Simulation summary

## displacement of 3 H₂O from aqueous [Al(H₂O)₆]³⁺ by one C₇H₃NO₄²⁻ ion to form [Al(C₇H₃NO₄)(H₂O)₃]⁺, ligand, in any protonation state: dipicolinate
PBE0-D3(BJ)/SMD//B3LYP-D4 with no outer waters results
remark: the same calculation in ωB97M-V/SMD missed its lab check; the method's mean absolute error on like measurements is 8.8 log units
log K for binding at 25 °C: 29.1

## reaction of [VOCl(H₂O)₄]⁺ with Cl⁻ in water to give dissolved [VOCl₂(H₂O)₃] and H₂O
PBE0-D3(BJ)/SMD//B3LYP-D4 with no outer waters results
remark: the same calculation in ωB97M-V/SMD missed its lab check; the method's mean absolute error on like measurements is 8.8 log units
log K for binding at 25 °C: 8.5

## ligand exchange [Cu(H₂O)₆]²⁺ + CH₃S⁻ ⇄ [Cu(CH₃S)(H₂O)₄]⁺ + 2 H₂O in aqueous medium, ligand, in any protonation state: methanethiolate
PBE0-D3(BJ)/SMD//B3LYP-D4 with no outer waters results
remark: the same calculation in ωB97M-V/SMD missed its lab check; the method's mean absolute error on like measurements is 8.8 log units
log K for binding at 25 °C: 23.0

## reaction [Pd(H₂O)₄]²⁺ + C₃H₂O₄²⁻ ⇌ [Pd(C₃H₂O₄)(H₂O)₂] + 2 H₂O in aqueous solution, ligand, in any protonation state: malonate
ωB97M-V/SMD//B3LYP-D4 with no outer waters results
remark: this method missed its lab check; the method's mean absolute error on like measurements is 8.1 log units
log K for binding at 25 °C: 25.2
standard Gibbs energy of reaction (Δ_rG°) at 25 °C: -144.0 kJ mol⁻¹

## [Mn(NH₃)₃(H₂O)₃]²⁺(aq) + NH₃(aq) ⇌ [Mn(NH₃)₄(H₂O)₂]²⁺(aq) + H₂O
ωB97M-V/C-PCM//B3LYP-D4 with no outer waters results
remark: the same calculation in ωB97M-V/SMD missed its lab check
log K for binding at 25 °C: 2.3

## the aqueous equilibrium [Cu(H2O)6]²⁺ + H3SiO4⁻ ⇌ [Cu(H3SiO4)(H2O)5]⁺ + H2O, ligand, in any protonation state: silicate
PBE0-D3(BJ)/SMD//B3LYP-D4 with 12 explicit outer waters results
remark: the same calculation in ωB97M-V/SMD missed its lab check; the method's mean absolute error on like measurements is 2.2 log units
log K for binding at 25 °C: 5.8

## [Ni(NH₂OH)₂(H₂O)₄]²⁺(aq) + NH₂OH(aq) ⇌ [Ni(NH₂OH)₃(H₂O)₃]²⁺(aq) + H₂O, ligand, in any protonation state: hydroxylamine
r²SCAN-D4/SMD//B3LYP-D4 with 12 explicit outer waters results
remark: the same calculation in ωB97M-V/SMD missed its lab check; the method's mean absolute error on like measurements is 1.9 log units
log K for binding at 25 °C: 3.7

## formation of [Ag(CH₂N₅)(H₂O)] and 4 H₂O from [Ag(H₂O)₅]⁺ and CH₂N₅⁻ in aqueous solution, ligand, in any protonation state: 5-aminotetrazolate
ωB97M-V/C-PCM//B3LYP-D4 with no outer waters results
remark: the same calculation in ωB97M-V/SMD missed its lab check; a structure keeps a stray imaginary mode
log K for binding at 25 °C: 6.3

## the aqueous equilibrium [La(H2O)9]³⁺ + H2PO4⁻ ⇌ [La(H2PO4)(H2O)8]²⁺ + H2O, ligand, in any protonation state: phosphate
ωB97M-V/C-PCM//B3LYP-D4 with no outer waters results
remark: the same calculation in ωB97M-V/SMD missed its lab check
log K for binding at 25 °C: 9.2

## the aqueous equilibrium [Ag(H2O)4]⁺ + C6H5N3 ⇌ [Ag(C6H5N3)(H2O)3]⁺ + H2O, ligand, in any protonation state: benzotriazole
PBE0-D3(BJ)/SMD//B3LYP-D4 with 12 explicit outer waters results
remark: the same calculation in ωB97M-V/SMD missed its lab check; the method's mean absolute error on like measurements is 2.2 log units
log K for binding at 25 °C: 0.9

## complex formation step NH₃ + [In(NH₃)₃(H₂O)₃]³⁺ ⇌ [In(NH₃)₄(H₂O)₂]³⁺ + H₂O in aqueous medium
r²SCAN-D4/SMD//B3LYP-D4 with no outer waters results
remark: the same calculation in ωB97M-V/SMD missed its lab check; the method's mean absolute error on like measurements is 8.8 log units
log K for binding at 25 °C: 6.3

## formation of [Ce(H₃SiO₄)(H₂O)₇]²⁺ from [Ce(H₂O)₈]³⁺ and H₃SiO₄⁻ in aqueous solution with release of H₂O, ligand, in any protonation state: silicate
LC-ωPBE-D3(BJ)/SMD//B3LYP-D4 with no outer waters results
remark: the same calculation in ωB97M-V/SMD missed its lab check; the method's mean absolute error on like measurements is 8.8 log units
log K for binding at 25 °C: 11.7

## the aqueous equilibrium [In(H2O)6]³⁺ + C2H4O7P2⁴⁻ ⇌ [In(C2H5O7P2)(OH)(H2O)3]⁻ + 2 H2O, ligand, in any protonation state: 1-hydroxyethane-1,1-diphosphonate
PBE0-D3(BJ)/SMD//B3LYP-D4 with no outer waters results
remark: the same calculation in ωB97M-V/SMD missed its lab check; the method's mean absolute error on like measurements is 8.8 log units
log K for binding at 25 °C: 49.7

## the aqueous equilibrium [CoCl(H2O)5]²⁺ + Cl⁻ ⇌ [CoCl2(H2O)4]⁺ + H2O
ωB97M-V/SMD//B3LYP-D4 with no outer waters results
remark: this method missed its lab check; the method's mean absolute error on like measurements is 8.1 log units; a closed shell was kept, though an open one is lower
log K for binding at 25 °C: 10.0
standard Gibbs energy of reaction (Δ_rG°) at 25 °C: -56.9 kJ mol⁻¹

## formation of [Ga(NO₂)(H₂O)₅]²⁺ from [Ga(H₂O)₆]³⁺ and NO₂⁻ in aqueous solution with release of H₂O, ligand, in any protonation state: nitrite
ωB97M-V/SMD//B3LYP-D4 with 12 explicit outer waters plus a DLPNO-CCSD(T) correction found without them results
remark: the same calculation in ωB97M-V/SMD missed its lab check; the method's mean absolute error on like measurements is 2.3 log units
log K for binding at 25 °C: 4.4

## the aqueous equilibrium [GaCl4]⁻ + Cl⁻ ⇌ [GaCl5]²⁻
PBE0-D3(BJ)/SMD//B3LYP-D4 with 12 explicit outer waters results
remark: the same calculation in ωB97M-V/SMD missed its lab check; the method's mean absolute error on like measurements is 2.2 log units; a species often fell apart among outer waters
log K for binding at 25 °C: -6.8